crystal	symmetry	method	result
BaF6PbSr	Imm2	PET-MAD-S 1.6 (machine-learned potential)	G_VRH 27.09 GPa; modulus of elasticity (Hill average) 71.90 GPa; maximum zone-centre phonon frequency ω_max of the modelled cell 320.0 cm⁻¹; ΔE_mix vs. Immm Ba2PbF6 and Immm Sr2PbF6 6.258 meV per atom; Hill-averaged Poisson ratio 0.327; longitudinal sound velocity vl (polycrystalline) 4.313 km s⁻¹
Ba3Sn8Bi	P3m1	MACE-MPA-0 (machine-learned potential)	G_VRH 9.12 GPa; modulus of elasticity (Hill average) 25.17 GPa; single-crystal elastic constant C11 49.33 GPa; single-crystal elastic constant C12 33.28 GPa; single-crystal elastic constant C13 27.87 GPa; single-crystal elastic constant C33 41.09 GPa
AlCu6Zn5	Cmmm	PET-MAD-S 1.6 (machine-learned potential)	G_VRH 40.46 GPa; modulus of elasticity (Hill average) 108.9 GPa; Hill-averaged Poisson ratio 0.345; longitudinal sound velocity vl (polycrystalline) 4.586 km s⁻¹; shear sound speed (polycrystalline) 2.229 km s⁻¹; elastic-constant Debye temperature TD 321.4 K
BiGaMg2N4	Pmc21	r2SCAN meta-GGA	G_VRH 63.83 GPa; modulus of elasticity (Hill average) 164.4 GPa; Hill-averaged Poisson ratio 0.288; longitudinal sound velocity vl (polycrystalline) 6.044 km s⁻¹; shear sound speed (polycrystalline) 3.297 km s⁻¹; elastic-constant Debye temperature TD 459.2 K
As2Bi3Ca3PS2Se	P1	HSE06 hybrid DFT	G_VRH 33.78 GPa; modulus of elasticity (Hill average) 83.56 GPa; ΔE_mix vs. Cm Ca3Bi3As2PS3 and Cm Ca3Bi3As2PSe3 2.199 meV per atom; Hill-averaged Poisson ratio 0.237; longitudinal sound velocity vl (polycrystalline) 4.137 km s⁻¹; shear sound speed (polycrystalline) 2.429 km s⁻¹
AgCd2Ge2Li3Se6Te2	P1	PET-OMat-S (machine-learned potential)	G_VRH 14.13 GPa; modulus of elasticity (Hill average) 37.02 GPa; maximum zone-centre phonon frequency ω_max of the modelled cell 357.5 cm⁻¹; ΔE_mix vs. Cm Li2CdGeSe3Te and Cm Ag2CdGeSe3Te 0.221 meV per atom; Hill-averaged Poisson ratio 0.310; longitudinal sound velocity vl (polycrystalline) 3.313 km s⁻¹
Au6HfPd2	C2/m	MACE-MPA-0 (machine-learned potential)	G_VRH 35.17 GPa; modulus of elasticity (Hill average) 97.49 GPa; Hill-averaged Poisson ratio 0.386; longitudinal sound velocity vl (polycrystalline) 3.386 km s⁻¹; shear sound speed (polycrystalline) 1.459 km s⁻¹; elastic-constant Debye temperature TD 188.8 K
Nb6FeAs2	P-62m	SevenNet-0 (machine-learned potential)	G_VRH 27.52 GPa; modulus of elasticity (Hill average) 78.43 GPa; single-crystal elastic constant C11 239.3 GPa; single-crystal elastic constant C12 183.4 GPa; single-crystal elastic constant C13 140.1 GPa; single-crystal elastic constant C33 191.9 GPa
MnPtSSe3	Pm	rev-vdW-DF2	G_VRH 27.35 GPa; modulus of elasticity (Hill average) 69.02 GPa; maximum zone-centre phonon frequency ω_max of the modelled cell 301.6 cm⁻¹; highest spin moment of any atom 2.817 μ_B; ΔE_mix vs. P2/m MnPtSe4 and P2/m MnPtS4 3.700 meV per atom; Hill-averaged Poisson ratio 0.262
Nb4Pd9Pt3	Cm	PET-OMat-S (machine-learned potential)	G_VRH 84.33 GPa; modulus of elasticity (Hill average) 223.3 GPa; maximum zone-centre phonon frequency ω_max of the modelled cell 212.2 cm⁻¹; ΔE_mix vs. Pmmn NbPt3 and Pmmn NbPd3 -24.79 meV per atom; Hill-averaged Poisson ratio 0.324; longitudinal sound velocity vl (polycrystalline) 5.060 km s⁻¹
Mn2MoSi	C2/m	PET-OMat-S (machine-learned potential)	G_VRH 115.5 GPa; modulus of elasticity (Hill average) 301.3 GPa; Hill-averaged Poisson ratio 0.304; longitudinal sound velocity vl (polycrystalline) 7.152 km s⁻¹; shear sound speed (polycrystalline) 3.796 km s⁻¹; elastic-constant Debye temperature TD 550.0 K
Ga3Mg2Pd2	C2/m	MACE-MPA-0 (machine-learned potential)	G_VRH 29.94 GPa; modulus of elasticity (Hill average) 79.38 GPa; Hill-averaged Poisson ratio 0.326; longitudinal sound velocity vl (polycrystalline) 4.254 km s⁻¹; shear sound speed (polycrystalline) 2.163 km s⁻¹; elastic-constant Debye temperature TD 278.3 K
CIn2S	P-4m2	r2SCAN meta-GGA	G_VRH 38.79 GPa; modulus of elasticity (Hill average) 101.3 GPa; single-crystal elastic constant C11 162.4 GPa; single-crystal elastic constant C12 30.15 GPa; single-crystal elastic constant C13 67.30 GPa; single-crystal elastic constant C33 128.9 GPa
AuBr2ClKRb3	Pm	PET-OMAD-S (machine-learned potential)	G_VRH 7.12 GPa; modulus of elasticity (Hill average) 18.19 GPa; maximum zone-centre phonon frequency ω_max of the modelled cell 115.6 cm⁻¹; ΔE_mix vs. P2/m Rb4AuBr2Cl and P2/m K4AuBr2Cl 3.240 meV per atom; Hill-averaged Poisson ratio 0.278; longitudinal sound velocity vl (polycrystalline) 2.477 km s⁻¹
AuPtTi	I4mm	PET-MAD-S 1.6 (machine-learned potential)	G_VRH 45.25 GPa; modulus of elasticity (Hill average) 123.9 GPa; single-crystal elastic constant C11 185.3 GPa; single-crystal elastic constant C12 169.7 GPa; single-crystal elastic constant C13 117.3 GPa; single-crystal elastic constant C33 241.2 GPa
PtAuAg2	P-6m2	EAM (force field)	G_VRH 41.70 GPa; modulus of elasticity (Hill average) 114.9 GPa; single-crystal elastic constant C11 254.5 GPa; single-crystal elastic constant C12 155.4 GPa; single-crystal elastic constant C13 105.2 GPa; single-crystal elastic constant C33 195.1 GPa